{"compound": "La₂PdAs₂", "space_group": "P6₃/mmc", "system": "As_Pd× defect, supercell of 30 atoms", "method": "r2SCAN+SOC", "density of states within about 0.4 eV of the Fermi energy [states/eV per atom]": 0.256}
{"compound": "Zr₃Ta₂C₅", "system": "slab cut parallel to the (100) plane, around 14 Å thick, {211} surface in the parent cubic setting, substitutional Cr on the outermost Ta sites", "method": "HSE06 hybrid DFT", "calculated VBM–CBM gap [eV]": 0.0}
{"compound": "Mg₂Pt₅Sb", "space_group": "Pbam", "system": "Pb_Sb defect, on 1 of 4 sublattice sites", "method": "SG4", "density of states within about 0.4 eV of the Fermi energy [states/eV per atom]": 0.331}
{"compound": "Sr2MoO5", "space_group": "C2/m", "method": "HSE06 hybrid DFT", "calculated max. energy gap near E_F [eV]": 3.813, "calculated occupied-unoccupied gap [eV]": 3.813}
{"compound": "Ag₁₅InSn₄", "space_group": "P4/mmm", "method": "r2SCAN+SOC", "remark": "doubtful", "density of states within about 0.4 eV of the Fermi energy [states/eV per atom]": 0.320}
{"compound": "TiSnS3Se", "space_group": "Pm", "system": "sheet, 2 layers", "method": "mTASK", "remark": "doubtful", "E_vac − E_VBM [eV]": 6.3}
{"compound": "Ge₂SeTe", "space_group": "Cm", "method": "DFT (PBEsol)", "calculated smallest valence-to-conduction band gap at the same k-point [eV]": 0.365}
{"compound": "Y3NiIn5", "space_group": "P-62m", "system": "(10-10) surface, 12.8 Å film", "method": "r2SCAN meta-GGA", "density of states within about 0.2 eV of the Fermi energy [states/eV per atom]": 0.492}
{"compound": "SrPbSn₂O₆", "space_group": "Imm2", "system": "V_O× defect (site 2 of 3), supercell of 30 atoms", "method": "DD-r2SCANH", "calculated max. energy gap near E_F [eV]": 2.288, "calculated occupied-unoccupied gap [eV]": 2.288}
{"compound": "SrCuBiS₃", "space_group": "P2₁/m", "method": "HSE06 hybrid DFT", "remark": "doubtful: it includes the strain energy of another functional's geometry", "heat of formation [eV atom⁻¹]": -1.0}
{"compound": "InSnBr₃", "space_group": "R3c", "system": "Mn_In defect, on 1 of 6 sublattice sites", "method": "HSE12", "calculated max. energy gap near E_F [eV]": 1.659, "calculated occupied-unoccupied gap [eV]": 0.022, "net spin magnetic moment per cell [μ_B]": 4, "maximum local spin moment [μ_B]": 4.646}
{"compound": "Au₂SnSb₂", "space_group": "R3̄m", "system": "V_Sn× defect, supercell size: 35 atoms, reference: pure elements", "method": "r2SCAN meta-GGA", "ΔE_f [eV]": 1.3}
{"compound": "SrAg2Te2", "space_group": "I4/mmm", "system": "neutral Te vacancy, 25-atom cell, from the pure elements", "method": "DFT (PBEsol)", "ΔE_f [eV]": 1.7}
{"compound": "AlB2-type TiB2", "space_group": "P6/mmm", "method": "OFR2", "density of states within about 0.4 eV of the Fermi energy [states/eV per atom]": 0.142}
{"compound": "Li₃MnPt₄Sn₄", "space_group": "P4̄3m", "method": "HSE12s", "remark": "not the ground state", "density of states within about 0.4 eV of the Fermi energy [states/eV per atom]": 0.413, "spin polarisation in the vicinity of the Fermi level [%]": -3.90, "maximum local spin moment [μ_B]": 4.550, "LiPtSn–MnPtSn mixing energy (F4̄3m endmembers as reference) [meV per atom]": 5.937}
{"compound": "Sn₂SSe", "space_group": "R3m", "system": "V_Sn× defect (next to 3 S), supercell of 28 atoms", "method": "r2SCAN+rVV10", "calculated max. energy gap near E_F [eV]": 0.554, "calculated occupied-unoccupied gap [eV]": 0.000}